Calculated properties

crystal & case & functional & remark & result \\
\hline
the reaction SiHCl3* → SiCl3* + H* on Si-terminated tetragonal MoSi2(112) precovered with 6.5 Br per nm² & 1.24 nm² cell & RPBE//rev-vdW-DF2 & the surface itself rearranges; the layer rearranges into a lower form than its reference; the layer has a lower arrangement that the search missed; counts from the reactant's rearranged layer; the top may be too high, as its layer is in a higher form than the reactant's; the reactant is unbound in this method, so this means little & activation energy (E_a) relative to the adsorbed reactant state 2.67 eV \\
reaction AlH3(N(CH3)3)* → AlH3* + N(CH3)3* on Al-terminated RuAl(100) precovered with 7.4 CO per nm² & A = 1.07 nm² & RPBE//rev-vdW-DF2 & only an estimate, as no saddle converged & activation energy (E_a) relative to the adsorbed reactant state 0.88 eV; energy of the activated complex relative to the reactant in the gas phase -0.05 eV; difference in gas-referenced transition-state energy between the covered and clean surfaces (covered − clean) 0.62 eV \\
reaction SiH3CH3* → CH3* + SiH3* on Ni-terminated δ-Ni2Si(100) (axes b < a < c) precovered with 2.9 PF3 per nm² & A = 1.05 nm² & optB88-vdW//rev-vdW-DF2 & the same calculation in rev-vdW-DF2 missed its lab check on clean surfaces' barriers; it may split as it lands; the barrier may be too high, as the path starts above the reactants' lowest state; the layer rearranges into a higher form than its reference, and a lower one may exist & activation energy (E_a) relative to the adsorbed reactant state 1.28 eV \\
reaction Cu(cyclo[CCH2CH2CHCHCH2CH2CH])* → Cu* + cyclo[CCH2CH2CHCHCH2CH2CH]* on Al/Cu-terminated θ-CuAl2(101) & - & optB88-vdW//rev-vdW-DF2 & the same calculation in rev-vdW-DF2 missed its lab check; the saddle has no imaginary mode on a rigid slab; the saddle is mainly another motion than the bond's breaking & activation energy (E_a) relative to the adsorbed reactant state 0.20 eV \\
reaction cyclo[C(CH3)CH2CH2CHCH]* → MeCpH* + H* on Si-terminated HfSi(210) (axes b < c < a) & MeCpH: 1-methylcyclopentadiene & rev-vdW-DF2 & this method missed its lab check & activation energy (E_a) relative to the adsorbed reactant state 0.54 eV \\
HCOOH(a) → HCOO(a) + H(a) on the Ru(0001) surface with a preadsorbed oxygen density of 5.9 atoms/nm² & A = 1.02 nm² & optB88-vdW//rev-vdW-DF2 & the same calculation in rev-vdW-DF2 missed its lab check on clean surfaces' barriers & activation energy (E_a) relative to the adsorbed reactant state 0.58 eV; E_TS − E(separately adsorbed products) 0.98 eV; difference in gas-referenced transition-state energy between the covered and clean surfaces (covered − clean) 0.07 eV \\
Ir(CH2CHCH2)3* → Ir(CH2CHCH2)2* + CH2CHCH2* on Ir(211) precovered with 5.5 H atoms/nm² & A = 1.82 nm² & RPBE//rev-vdW-DF2 & - & activation energy (E_a) relative to the adsorbed reactant state 0.16 eV; difference in gas-referenced transition-state energy between the covered and clean surfaces (covered − clean) 2.20 eV \\
dissociation of adsorbed SiH3Cl into adsorbed SiH2Cl and adsorbed H on the Si-terminated (011) surface of IrSi (b < a < c setting) precovered with 19.1 Ir per nm² & A = 1.57 nm² & rev-vdW-DF2 & this method missed its lab check on clean surfaces' barriers; it may split as it lands; the saddle is mainly another motion than the bond's breaking & activation energy (E_a) relative to the adsorbed reactant state 0.15 eV \\
Rh(hfac)(CO)2* → Rh(CF3C(O)CC(CF3)O)(CO)2* + H* on Rh(211) with 5.6 Al atoms nm⁻² preadsorbed & 1.78 nm² cell, hfac: hexafluoroacetylacetonate & RPBE//rev-vdW-DF2 & it may split as it lands; the barrier may be too low, as DFT didn't follow the whole path & activation energy (E_a) relative to the adsorbed reactant state 2.51 eV \\
elementary step *SiCl3F → *SiCl2F + *Cl on the Si/Ti-terminated (131) facet of TiSi2 (C54 structure, a < b < c) & - & optB88-vdW//rev-vdW-DF2 & the same calculation in rev-vdW-DF2 missed its lab check & activation energy (E_a) relative to the adsorbed reactant state 0.26 eV; energy of the activated complex relative to the reactant in the gas phase -0.59 eV \\
the reaction HCHO* → CH2* + O* on Mo(110) precovered with 3.6 PF3 per nm² & 1.12 nm² cell & RPBE//rev-vdW-DF2 & - & activation energy (E_a) relative to the adsorbed reactant state 0.40 eV; E_TS − E(separately adsorbed products) 2.13 eV; difference in gas-referenced transition-state energy between the covered and clean surfaces (covered − clean) -0.04 eV \\
the reaction Ni(PF3)4* → Ni(PF3)3* + PF3* on Ni/Si-terminated NiSi(010) (axes b < a < c) & - & RPBE//rev-vdW-DF2 & the surface itself rearranges; may include a sideways shift of the top layer, which this method favours; only an estimate, as no saddle converged & activation energy (E_a) relative to the adsorbed reactant state 2.23 eV \\